Calculated properties

With HISS, we obtain for O vacancy with added N near the amorphous Al2O3/amorphous InGaZn4O7 interface (0.7 angstroms inside the Al2O3 (amorphous) from interface 1) (remark: one site in one model; shallow levels aren't counted) a stable charge state at the VBM of amorphous InGaZn4O7 of 1 e and a q(E_F = E_CBM), a-InGaZn4O7 of -1 e. With hybrid DFT (HSE06), we obtain for O vacancy with added N near the amorphous HfO2/amorphous InGaZn4O7 interface (0.6 angstroms inside the InGaZn4O7 (amorphous) from interface 1) (remark: one site in one model; shallow levels aren't counted; its depth differs with its charge) a stable charge state at the VBM of amorphous InGaZn4O7 of 2 e and a q(E_F = E_CBM), a-InGaZn4O7 of -1 e.